Calculated properties

r2SCAN+rVV10 predicts that Ba3V2S8 [R-3m] has a ΔEf of -1.72 eV/atom.
r2SCAN predicts that CdGaON [Pca21, No. 29] has a Fröhlich-model mass m* of valence-band holes of 1.4 mₑ and a Frohlich mass (electron) of 0.15 mₑ.
r2SCAN gives Na2Ba2B10O17(OH)2 [C2, No. 5] a constant-volume specific heat capacity at 298 K of 0.637 kJ/(kg K).
r2SCAN gives aluminum orthotantalate [I41md, No. 109] (at 600 K) a third-order anharmonic force in classically sampled thermal configurations as a percent of the harmonic force of 17, a percent 4-phonon contribution to τ⁻¹ of heat-carrying phonons of 11 and a 100 × κC/(κP + κC) of 15.
r2SCAN gives Tb2CuGe4O12 [P-1, No. 2] an average phonon frequency of the Tb atoms of 141 1/cm, an average phonon frequency of the Cu atoms of 204 1/cm, an average phonon frequency of the Ge atoms of 300 1/cm and an average phonon frequency of the O atoms of 467 1/cm.
r2SCAN+rVV10 gives CaGaAlSe4 [P4/nbm, No. 125] (remark: without LO-TO splitting) an ω_max(Γ) of 395 1/cm.
r2SCAN+U predicts that chromium monouranate [Pbcn, No. 60] has a Cr root mean square displacement (1D RMSD) at 298 K of 0.059 Å, a U root mean square displacement (1D RMSD) at 298 K of 0.055 Å and an O root mean square displacement (1D RMSD) at 298 K of 0.080 Å.
r2SCAN+rVV10 gives B2S3 [P21/c] a dν/dP of the highest-wavenumber mode of 6.2 cm-1/GPa, a Grueneisen coefficient of the highest-lying vibrational mode of 0.08, a min. Grüneisen γ (modes ≥ 50 cm-1) of -0.3 and a bulk modulus (K) of 14 GPa.